[r²SCAN] Ba2AlNbO6 (barium aluminum niobate) in No. 186, (21-30) facet: surface energy = 1.03 J/m²
[r²SCAN] Al2HfSc2C4 in No. 166, (0001) facet (remark: on (0001), C next to Al, H to C): energy of CH4's fragments side by side in r2SCAN = 0.04 eV
[r2SCAN+rVV10] Zr4HfSc7Ca4AsS23 in No. 1: net moment = 0.00 μB per atom
[r²SCAN] ZrPaSrNaO6 in No. 146: volume = 15.3 Å³ per atom
[r²SCAN] NdScO3 in Pnma: energy of formation = -3.79 eV per atom
[r2SCAN+U] TiFeLiO4 in No. 62: net moment = 0.00 μB per atom [experimental value: TiFeLiO4 (spinel, Fd-3m): saturation moment per atom 0.02 μB (quenched from 1000 °C)]
[a fit to the RPA's screening (on r2SCAN's bands)] InScAgLiO4 in No. 11: inverse range of the screening = 1.38 Å⁻¹
[r2SCAN+U+rVV10] Na2FeO4 in Cmcm: shear modulus = 21 GPa, Young's modulus = 54 GPa
[r2SCAN+rVV10] AsS3 in R-3c: volume = 27.6 Å³ per atom
[r2SCAN+rVV10] CuCsTeS7 in No. 4: calculated band gap = 0.90 eV
[r²SCAN] Mg4P6N12S in No. 217: calculated least direct gap = 5.65 eV
[r²SCAN] Ba3NTe in No. 74: energy of formation = -1.18 eV per atom